Simulation summary

We ran rev-vdW-DF2 on an ordered monolayer of the sulfonic acid C6H6O3S (R-SO3H → RSO3* + ½ H2, R = phenyl) on bare Al(111) substrate (3.63 molecules per nm², 1 per cell) (remark: not checked against measurements) and found that its work function Φ of the uncoated substrate is 4.25 eV. We ran optB88-vdW on rev-vdW-DF2 geometries on an ordered monolayer of the sulfonic acid C10H5F17O3S (R-SO3H → RSO3* + ½ H2, R = 1H,1H,2H,2H-perfluorodecyl) on bare Pt(111) substrate (3 molecules per nm², 1 per cell) (remark: not checked against measurements; noisy by about 0.05 eV) and found that its work function Φ of the uncoated substrate is 5.99 eV. When an ordered monolayer of the carboxylic acid C13H10O2 (R-COOH → RCOO* + ½ H2, R = biphenyl-4-yl) on bare Ag(111) substrate (3.97 molecules per nm², 2 per cell) is calculated with optB88-vdW on rev-vdW-DF2 geometries (remark: not checked against measurements; noisy by about 0.05 eV), the work function Φ of the uncoated substrate is 4.80 eV. We ran rev-vdW-DF2 on an ordered monolayer of the carboxylic acid C12H22O2 (R-COOH → RCOO* + ½ H2, R = undec-10-enyl) on bare Mo(110) (3.58 molecules per nm², 1 per cell) (remark: not checked against measurements) and found that its work function Φ of the uncoated substrate is 4.86 eV. We ran optB88-vdW on rev-vdW-DF2 geometries on an ordered monolayer of the sulfonic acid C6H6O3S (R-SO3H → RSO3* + ½ H2, R = phenyl) on bare Rh(111) substrate (4.6 molecules per nm², 2 per cell) (remark: not checked against measurements; noisy by about 0.05 eV) and found that its work function Φ of the uncoated substrate is 5.47 eV. We ran optB88-vdW on rev-vdW-DF2 geometries on an ordered monolayer of the carboxylic acid C12H22O2 (R-COOH → RCOO* + ½ H2, R = undec-10-enyl) on bare Au(111) substrate (3.92 molecules per nm², 2 per cell) (remark: not checked against measurements; noisy by about 0.05 eV; without the herringbone reconstruction) and found that its work function Φ of the uncoated substrate is 5.51 eV. When an ordered monolayer of the phosphonic acid C7H9O3P (R-PO(OH)2 → RPO3H* + ½ H2, R = benzyl) on bare Ta(110) (4.35 molecules per nm², 2 per cell) is calculated with optB88-vdW on rev-vdW-DF2 geometries (remark: not checked against measurements; noisy by about 0.05 eV), the work function Φ of the uncoated substrate is 4.99 eV. When an ordered monolayer of the carboxylic acid C5H10O2 (R-COOH → RCOO* + ½ H2, R = butyl) on bare Nb(110) substrate (5.21 molecules per nm², 2 per cell) is calculated with BEEF-vdW on rev-vdW-DF2 geometries (remark: not checked against measurements), the work function Φ of the uncoated substrate is 4.68 eV. We ran rev-vdW-DF2 on an ordered monolayer of the phosphonic acid C6H7O3P (R-PO(OH)2 → RPO3H* + ½ H2, R = phenyl) on bare Pd(111) substrate (4.36 molecules per nm², 2 per cell) (remark: not checked against measurements; r2SCAN+rVV10's magnetism here may be an artefact) and found that its work function Φ of the uncoated substrate is 5.56 eV. When an ordered monolayer of the thiol C6HF5S (R-SH → RS* + ½ H2, R = pentafluorophenyl) on bare Ni(111) substrate (2.75 molecules per nm², 1 per cell) is calculated with BEEF-vdW on rev-vdW-DF2 geometries (remark: not checked against measurements), the work function Φ of the uncoated substrate is 5.27 eV. When an ordered monolayer of the thiol C12H26S (R-SH → RS* + ½ H2, R = dodecyl) on bare Cu(110) substrate (3.72 molecules per nm², 1 per cell) is calculated with BEEF-vdW on rev-vdW-DF2 geometries (remark: not checked against measurements), the work function Φ of the uncoated substrate is 4.66 eV. We ran optB88-vdW on rev-vdW-DF2 geometries on an ordered monolayer of the phosphonic acid C12H27O3P (R-PO(OH)2 → RPO3H* + ½ H2, R = dodecyl) on bare Re(0001) (3.81 molecules per nm², 1 per cell) (remark: not checked against measurements; noisy by about 0.05 eV) and found that its work function Φ of the uncoated substrate is 5.26 eV. When an ordered monolayer of the carboxylic acid C19H38O2 (R-COOH → RCOO* + ½ H2, R = octadecyl) on bare (100)-oriented TiN surface (4.48 molecules per nm², 2 per cell) is calculated with optB88-vdW on rev-vdW-DF2 geometries (remark: not checked against measurements; noisy by about 0.05 eV), the work function Φ of the uncoated substrate is 3.19 eV.